First-principles data

extra Bi atom in organosilicate glass (SiCOH), CH₂ bridge fraction 25%, charge state +3, E_F at midgap, averaged over the lowest-energy site of each cell | DD-PBE0 on r2SCAN geometries (remark: not checked against measurements; the glass is a bond-switching model) | incorporation energy relative to an isolated Bi atom 6.00 eV
amorphous phase of In-Ga-Zn-O with 2:3:1 cation stoichiometry, O atom (bonded to 1 In, 1 Ga and 1 Zn; 3.45 Å from the defect) at interstitial H (charge -1; as H on metal; nearest metals Zn at 1.6 Å, Ga at 2.6 Å, Ga at 2.7 Å, Ga at 3.1 Å and Ga at 3.1 Å) | HSE06 on r2SCAN geometries (remark: such values missed their lab check; a learned potential made the glass; usually not the lowest form at this charge; the sign means little, as η is near 1) | C_Q (e²qQ/h) of ¹⁷O -4.78 MHz
α-quartz silicon(IV) oxide, F_O-Fᵢ, charge -1, spin 1/2, about C1 symmetry, nucleus: O with 2 Si at 1.60 to 1.63 Å, 1.63 Å from the atom with the most spin | r2SCAN on HSE06 geometries (remark: this charge is never the stable one) | ¹⁷O nuclear quadrupole coupling e²Qq/h -5.13 MHz | Voronoi spin population of the atom 0.027 electrons
CeO2 (Fm-3m), fluorite-type structure, in tension along [110], other stresses relaxed | HSE06 on r2SCAN geometries (remark: past the first instability in r2SCAN; on a coarse k-mesh that may miss the band edges) | band-gap energy at the highest point of the r2SCAN stress–strain curve 3.52 eV
clean Si0.75Ge0.25(001)-2×1, gain peak (mostly the Si-H stretch of SiH bonded to Ge and two Si) in the infrared difference spectrum (after less before, reacting groups only, field normal to the surface, 20 cm-1 line width) of the step GeH4(g) → GeH3* + H* (at the two atoms of one dimer (bare Si and bare Si)), supercell cross-section 2.4 nm² | r2SCAN+rVV10 (remark: not checked against measurements; this method's intensities are noisy on Si and Ge, and weak ones by twofold or more; the product may have lower forms) | IR intensity gain per cell, expressed as a single line of equal peak height 16 km/mol
interstitial molecular O₂ in amorphous In-Ga-Zn-O with In:Ga:Zn of 1:1:2, site beside a cavity, triplet O₂ when q = 0, no metal–O bond at either end | HISS (remark: a learned potential made the glass; not checked against measurements, and a related check on crystals missed; one site in one model) | trap depth E_c − E_t (0/-2) 1.01 eV | trap depth E_c − E_t (0/-1) 1.49 eV | trap depth E_c − E_t (-1/-2) 0.54 eV
β-trisilicon tetranitride, Ti_Si-Hᵢ, charge 0, spin 1/2, about Cs symmetry, nucleus: Si with 4 N at 1.73 to 1.74 Å, 4.64 Å from the atom with the most spin | DD-PBE0 on HSE06 geometries (remark: the isotropic part lacks core polarization) | isotropic hyperfine interaction with the ²⁹Si nucleus -4.26 MHz | A_dip(²⁹Si) (A∥ = A_iso + 2A_dip) -0.39 MHz
m-hafnium(IV) oxide, Fᵢ-Hᵢ, N↑ − N↓ equivalent to 1 μB at q = +1 and 0 μB at q = 0 | DD-r2SCAN (remark: such values missed their lab check) | vertical emission energy for radiative electron capture at charge state +1 3.42 eV
hexagonal elemental ruthenium (P6₃/mmc), Mo on Ru's site at the top of the slip by 1/3[-12-10] on (10-10) | RPBE on r2SCAN geometries (remark: not checked against measurements; the reference site may not be converged) | E_seg at the site nearest the fault plane, negative for binding -0.213 eV
thermal ALD of RhAl on Al/Rh-terminated RhAl(110) from Rh(C2H4)2Cp, then AlH(CH3)2, doses: 10 Pa for 2 s then 100 Pa for 10 s, with 5 s purges | a mean-field microkinetic model on r2SCAN+rVV10//rev-vdW-DF2 (worse than guessing on published processes) (remark: this model missed its lab check; the model has no sink for the precursor's carbon, so any that stays limits growth; no growth of RhAl, with solid C favoured; that may be false, as this functional puts deposition too far uphill; not yet steady) | net Al growth per cycle at 100 °C 0.00 atoms/nm² | net Rh growth per cycle at 100 °C 0.00 atoms/nm² | net Al growth per cycle at 200 °C 0.0092 atoms/nm² | net Rh growth per cycle at 200 °C 0.00 atoms/nm²
the reaction Mo(CH2CHCHCH2)2* → Mo(CH2CHCHCH2)(CH2CHCCH2)* + H* on Mo(110) | rev-vdW-DF2 (remark: the barrier may be far too high, as the path may not begin at the reactant's lowest pose) | C-H separation at the saddle point for the dissociating bond 1.51 Å | abs(ν_imag) at the TS, rigid slab 924 cm⁻¹ | Bader charge on the adsorbate in the transition state (net) -1.94 e | ZPE correction to the forward barrier -0.13 eV
amorphous InGaZnO4, Zn atom (bonded to 5 O; 2.60 Å from the defect) at interstitial H (charge +1; as a hydroxyl; nearest metals In at 2.4 Å, Zn at 2.5 Å, Zn at 2.6 Å, In at 2.6 Å and Ga at 2.7 Å) | HSE06 on r2SCAN geometries (remark: such values missed their lab check; a learned potential made the glass) | ⁶⁷Zn C_Q 27.5 MHz
Co at the Σ11 (113)[1-10] symmetric tilt grain boundary in fcc Ir, substituting on the most open Ir site, one solute atom per 0.86 nm² | DFT-r2SCAN (remark: this method missed its lab check) | energy change on moving the solute from a substitutional site in bulk Ir to the segregation site 0.07 eV
zinc-blende Si₀.₅Ge₀.₅, Ta_Si, ordered alloy, total magnetic moment 0 μB for q = +1 and 1 μB for q = 0, metastable configuration for q = +1 | DFT-HSE06 | trap level E_t − E_v (+1/0) 0.10 eV | trap depth E_c − E_t (+1/0) 0.99 eV
gas-phase dissociation NiCl2(OMe2)⁺ → NiCl(OMe2) + Cl⁺ | ωB97M-V//ωB97X-D3(BJ) (remark: not checked against measurements; the double hybrid and the other functionals disagree; a ground state's spin is unsure; spin-contaminated) | dissociation energy D_0 6.56 eV
initially bare Cu(111), then modified (added Br: 1.5 per nm²), recoil ejection of Br from the surface, kick along the outward normal to the Br atom, which has 3 Br-Cu bonds to the surface and is outermost, 0.66 nm² cell at 0 K | RPBE on r2SCAN geometries (remark: the same calculation in r2SCAN missed its lab check on differences between elements' cohesive energies) | vertical dissociation energy for removing a neutral bromine atom at fixed geometry 2.57 eV
1,3-dimethylimidazol-2-ylidene adsorbed on bare TiN(100), coverage 0.86 per nm², intact | r2SCAN+rVV10 | deformation energy of the substrate 0.21 eV | adsorbate distortion energy 0.11 eV | interaction energy of the deformed adsorbate and surface -1.91 eV | nonlocal vdW term of the adsorption energy -0.49 eV
gas-phase ion-pair formation e⁻ + nacnac → CH3NCCHC(CH3)NCH3⁺ + CH3⁻ + e⁻, parent molecule: the neutral radical of the N,N'-dimethyl-2,4-pentanediiminato ligand | PBE0-D3(BJ)//ωB97X-D3(BJ) (remark: not checked against measurements) | 0 K thermochemical threshold energy 9.07 eV
C₂H₄ elimination from gaseous SnCl₂(C₂H₄)⁺ yielding SnCl₂⁺ | ωB97M-V//ωB97X-D3(BJ) (remark: not checked against measurements) | dissociation energy D_0 1.33 eV
electron-impact cracking of CF₃CF₂CHF₂ gas to CF₃CF₂CHF⁺ + F + 2e⁻, parent molecule: 1,1,1,2,2,3,3-heptafluoropropane | r2SCAN-D4//ωB97X-D3(BJ) | 0 K thermochemical threshold energy 14.46 eV
cubic calcium difluoride (Fm3̄m), Sc_Ca | r2SCAN with HSE06 band edges (remark: such peaks were too low in GaN; this method missed its lab check on levels) | peak emission energy E_em for hole capture at charge 0 (if radiative) 5.98 eV
amorphous phase of In-Ga-Zn-O with 3:1:2 cation stoichiometry, O atom (bonded to 3 In and 1 Zn; to 2 In and 1 Zn without the defect; 3.13 Å from the defect) at an O vacancy holding one H (charge -1; as H on metal; the missing O was bonded to 3 In and 1 Zn; nearest metals Zn at 1.7 Å, In at 2.1 Å, In at 2.4 Å, In at 2.5 Å and In at 3.5 Å) | HSE06 on r2SCAN geometries (remark: such values missed their lab check; a learned potential made the glass; it may ionize in a larger cell; metals trap two of the electrons, and in HSE06 such forms are almost never as stable as charge +1) | C_Q (e²qQ/h) of ¹⁷O 2.64 MHz
amorphous ternary oxide containing indium and gallium in a mole ratio of 3 to 1, In atom (bonded to 6 O at 2.03 to 2.59 Å), melt-quench model no. 3, without defects | LAK on r2SCAN geometries (remark: such values missed their lab check, which had only other elements; a learned potential made the glass) | quadrupole coupling constant C_Q of ¹¹⁵In -348 MHz
CH₃CHCH* → CH₃CCH* + H* on Ru/Si-terminated RuSi(110) with the CsCl structure | rev-vdW-DF2 (remark: not checked against measurements) | Δ_rE for separately adsorbed species 0.48 eV
amorphous ternary oxide containing indium and zinc in a mole ratio of 2 to 1, In atom (bonded to 5 O; 3.94 Å from the defect) at an O vacancy holding one H (charge -1; as H on metal; the missing O was bonded to 3 In and 1 Zn; nearest metals Zn at 1.8 Å, In at 1.8 Å, In at 2.2 Å, Zn at 2.9 Å and In at 3.2 Å) | DFT-r2SCAN (remark: not checked against measurements; a learned potential made the glass; it may ionize in a larger cell; metals trap two of the electrons, and in HSE06 such forms are almost never as stable as charge +1; without the cell's charged background, about 0.2 eV higher per unit of positive charge; with the core hole its sign may differ) | initial-state chemical shift of the In 1s binding energy from its mean in the defect-free film 0.49 eV | In 1s BE shift (initial state only, same atom, defective minus pristine) 0.00 eV
cubic platinum dialuminide (Fm3̄m), Cl trapped at a vacancy of Al, Cl adjacent to 4 Pt and 6 Al, including the cost of creating the Al vacancy, relative to gas-phase Cl₂ and pure aluminum | PBEsol on rescaled r2SCAN geometries (remark: not checked against measurements) | E_sol (no ZPE) 1.96 eV | solution energy including r2SCAN zero-point energy 1.97 eV
gas-phase ligand exchange between MoO₂Cl₂ and Al(CH₃)₃ to form MoO₂(CH₃)Cl and Al(CH₃)₂Cl | ωB97M-V//ωB97X-D3(BJ) | transmission coefficient κ (Eckart tunneling, highest TS, 100 °C) 1 | transmission coefficient κ (Eckart tunneling, highest TS, 200 °C) 1 | transmission coefficient κ (Eckart tunneling, highest TS, 300 °C) 1 | transmission coefficient κ (Eckart tunneling, highest TS, 400 °C) 1
wurtzite gallium mononitride, Moᵢ, most stable geometry for each charge state | DFT-r2SCAN (remark: not checked against measurements) | charge-state +3 relaxation volume, Fermi level pinned to the valence band edge 20.0 Å^3 | relaxation volume (charge state +3, electron reservoir at the CBM) 37.2 Å^3 | dΔE_f/dε for (001) in-plane biaxial strain (positive in tension), q = +3, ε_F = 0 at the VBM -498 meV/% | strain derivative of the defect formation energy for uniaxial stress along [100] (tensile strain positive), charge state +3, E_F at the VBM, minimum over defect orientations -177 meV/% | maximum strain derivative of the defect formation energy over orientations, uniaxial tension along [100], charge state +3, Fermi level at the VBM -164 meV/%
gaseous MoMe6, name: hexamethylmolybdenum | ωB97M-V//ωB97X-D3(BJ) | C 2p AO contribution to the ionized MO (vertical ionization) 67 % | Mo 4d AO contribution to the ionized MO (vertical ionization) 17 % | H 1s AO contribution to the ionized MO (vertical ionization) 7 % | C 2s AO contribution to the ionized MO (vertical ionization) 6 % | r_rms of the orbital vacated on vertical ionisation 2.1 Å
amorphous phase of In-Ga-Zn-O with 1:4:1 cation stoichiometry, Ga atom (bonded to 4 O at 1.82 to 1.90 Å) (the 3rd highest in coupling of 3 such), melt-quench model no. 1, without defects | DFT-r2SCAN (remark: such values missed their lab check; a learned potential made the glass) | gallium-71 quadrupolar coupling C_Q -17.3 MHz | quadrupolar asymmetry parameter η_Q 0.63
wurtzite ZnO alloyed with Be at 4.17% of the cation sites, stress-free, single Zn₄₆Be₂O₄₈ special quasirandom structure, collective polarization reversal through the hexagonal-BN-like intermediate | HSE06 on r2SCAN+rVV10 geometries (remark: not checked against measurements) | polarization reversal barrier 147.4 meV per formula unit
cleavage of hydrogen from surface-bound SiH₂Cl, with SiHCl and H both staying adsorbed, on Mo₅Si₃(110) terminated by silicon | rev-vdW-DF2 | Si-H separation at the saddle point for the dissociating bond 2.83 Å | abs(ν_imag) at the TS, rigid slab 611 cm⁻¹ | Bader charge on the adsorbate in the transition state (net) -0.73 e | ZPE correction to the forward barrier -0.07 eV